First-principles data

- AlIn3NP3 in R3m, neutral missing aluminum atom (site 2 of 2), 48-atom cell: HSE06 hybrid DFT calculated E_gap (HOMO-LUMO) 0.000 eV
- Ga2InSb3 in P3m1: r2SCAN meta-GGA calculated E_gap (HOMO-LUMO) 0.000 eV
- laitakarite (Bi4Se3) in R-3m, iron atom occupying a bismuth lattice site (3-fold site), 25% Fe: HSE06 hybrid DFT calculated E_gap (HOMO-LUMO) 0.000 eV, net spin magnetisation per cell 3.068 Bohr magnetons, largest local spin magnetic moment μ_spin 3.355 Bohr magnetons
- In3AlN2P2 in Amm2: HISS calculated E_gap (HOMO-LUMO) 0.175 eV
- ordered Cs0.5Rb0.5CaBi in P4mm, neutral interstitial bismuth, 24-atom cell: AM05 calculated E_gap (HOMO-LUMO) 0.000 eV
- Al2Nb3C in P4132, cadmium atom occupying a niobium lattice site, 1 in 12: BLYP calculated E_gap (HOMO-LUMO) 0.000 eV
- PdZrSi in Pnma, zinc atom occupying a silicon lattice site, 12.5% Zn: HSE06 hybrid DFT calculated E_gap (HOMO-LUMO) 0.000 eV
- Cd4Zn4SSe7 in Pm, Tl substituting for Cd (site 4 of 4), 1 in 8: HSE06 hybrid DFT calculated E_gap (HOMO-LUMO) 0.000 eV
- gallium(III) telluride in I41md, phosphorus atom occupying a tellurium lattice site (2-fold site), 1 in 18: r2SCAN meta-GGA calculated E_gap (HOMO-LUMO) 0.223 eV
- ordered PtS1.5Se0.5 in P3m1, neutral missing platinum atom (site 2 of 4), 36-atom cell: vdW-DF2 calculated E_gap (HOMO-LUMO) 0.000 eV
- ZnCu2GeTe4 in I-42m, vanadium atom occupying a zinc lattice site, 1 in 5: DFT (PBEsol) (remark: doubtful: the moment doesn't fit the electron count, so bands are partly filled on this k-mesh) calculated E_gap (HOMO-LUMO) 0.000 eV
- Cd3PbS3Se in Cm, neutral missing lead atom (next to 2 S and 2 Se), 32-atom cell: HSE06 hybrid DFT calculated E_gap (HOMO-LUMO) 0.062 eV, largest local spin magnetic moment μ_spin 0.000 Bohr magnetons
- thallium tin trichloride in R3c, neutral tin antisite on the thallium site, 30-atom cell: revM06 calculated E_gap (HOMO-LUMO) 2.481 eV, net spin magnetisation per cell 1 Bohr magnetons, largest local spin magnetic moment μ_spin 0.352 Bohr magnetons
- OsCl4 in Cmmm, Bi substituting for Os, 1 in 6: HSE06+D3(BJ) calculated E_gap (HOMO-LUMO) 0.360 eV, net spin magnetisation per cell 3 Bohr magnetons, largest local spin magnetic moment μ_spin 1.388 Bohr magnetons
- Rb4CuSi2O7 in P-1, neutral Rb vacancy (11-fold site), 28-atom cell: HSE06 hybrid DFT calculated E_gap (HOMO-LUMO) 0.108 eV, net spin magnetisation per cell 1 Bohr magnetons, largest local spin magnetic moment μ_spin 0.684 Bohr magnetons
- Ga2B3P5 in Imm2, silicon atom occupying a phosphorus lattice site (next to 1 B), 1 in 15: HSE06 hybrid DFT calculated E_gap (HOMO-LUMO) 0.000 eV
- CrLi2F6 in P42/mnm: HSE06 hybrid DFT calculated E_gap (HOMO-LUMO) 3.030 eV, largest local spin magnetic moment μ_spin 1.947 Bohr magnetons
- Al3NP2 in P63mc, neutral aluminum antisite on the phosphorus site (site 2 of 2), 48-atom cell: v2-sregTM calculated E_gap (HOMO-LUMO) 0.000 eV
- ordered In0.75Al0.25As0.5Sb0.5 in R3m, gallium atom occupying an indium lattice site (next to 1 As and 3 Sb), 1 in 12: HSE06 hybrid DFT calculated E_gap (HOMO-LUMO) 0.100 eV
- Bi2Si3O9 in P63/m, Ru substituting for Bi, 1 in 4: HSE06 hybrid DFT calculated E_gap (HOMO-LUMO) 2.401 eV, net spin magnetisation per cell 1 Bohr magnetons, largest local spin magnetic moment μ_spin 0.863 Bohr magnetons
- bixbyite scandium oxide, strontium atom occupying a scandium lattice site (site 1 of 2), 1 in 16: HSE06 hybrid DFT calculated E_gap (HOMO-LUMO) 0.000 eV
- ordered Hf0.8Zr0.2S1.2Se0.8 in P3m1, arsenic atom occupying a selenium lattice site (site 2 of 4), 1 in 12: DFT-LDA calculated E_gap (HOMO-LUMO) 0.000 eV
- skutterudite iridium triarsenide: DFT-LDA calculated E_gap (HOMO-LUMO) 0.064 eV
- CaB12Sn in Fm-3m, carbon atom occupying a boron lattice site, 1 in 48: r2SCAN meta-GGA calculated E_gap (HOMO-LUMO) 0.000 eV
- β-ferrous sulfate, aluminum atom occupying an iron lattice site, 1 in 8: HSE06 hybrid DFT calculated E_gap (HOMO-LUMO) 0.061 eV, net spin magnetisation per cell 27 Bohr magnetons, largest local spin magnetic moment μ_spin 3.600 Bohr magnetons
- ZnLa2O4 in P-1, arsenic atom occupying an oxygen lattice site (site 4 of 4), 1 in 16: r²SCAN+D3(BJ) calculated E_gap (HOMO-LUMO) 0.849 eV
- FeK2GeTe4 in I-42m, silver atom occupying an iron lattice site, 1 in 4: rVV10 calculated E_gap (HOMO-LUMO) 0.000 eV
- ordered Cd0.8Hg0.2S0.6Te0.4 in Cm, neutral missing cadmium atom (next to 3 S and 1 Te), 30-atom cell: DFT (PBEsol) calculated E_gap (HOMO-LUMO) 0.000 eV
- In7PAsSb5 in P1: DFT-LDA calculated E_gap (HOMO-LUMO) 0.000 eV
- CuGaSi2O6 in R3, neutral Cu-on-Ga antisite, 40-atom cell: HSE06 hybrid DFT (remark: doubtful: the k-mesh, or the interpolation on it, may be too coarse) calculated E_gap (HOMO-LUMO) 0.056 eV
- In4NP2As in Amm2, neutral missing arsenic atom, 32-atom cell: DFT (PBEsol) calculated E_gap (HOMO-LUMO) 0.000 eV
- CoAg2ScF7 in Imma, calcium atom occupying a scandium lattice site, 1 in 4: HISS (remark: not the ground state; doubtful) calculated E_gap (HOMO-LUMO) 0.000 eV